{"formula": "AuCu3Sb4Sn4", "sg": "P-43m", "xc": "r2SCAN", "theoretical density [g/cm3]": 7.829, "average nearest-neighbor distance [Å]": 2.838, "unit-cell edge length a [Å]": 6.590, "average distance from Au to its 8 nearest neighbors [Å]": 2.918, "average distance from Cu to its 8 nearest neighbors [Å]": 2.833}
{"formula": "sodium chlorostannate (Na2SnCl6)", "sg": "P-31m", "xc": "r2SCAN", "theoretical density [g/cm3]": 2.765, "average nearest-neighbor distance [Å]": 2.534, "unit-cell edge length a [Å]": 6.628, "length of lattice vector c [Å]": 5.959, "⟨dNN⟩ for Cl [Å]": 2.456}
{"formula": "CaLi2Na2P2", "sg": "R-3m", "xc": "r2SCAN", "theoretical density [g/cm3]": 1.970, "average nearest-neighbor distance [Å]": 2.729, "unit-cell edge length a [Å]": 4.390, "length of lattice vector c [Å]": 24.53, "average Ca-site bond length (14 nearest neighbors) [Å]": 3.122}
{"formula": "AsNb3P3Ta", "sg": "Cm", "xc": "r2SCAN", "theoretical density [g/cm3]": 7.988, "average nearest-neighbor distance [Å]": 2.546, "unit-cell edge length a [Å]": 12.00, "unit-cell edge length b [Å]": 3.355, "length of lattice vector c [Å]": 6.753, "β angle of the conventional unit cell [°]": 106.3}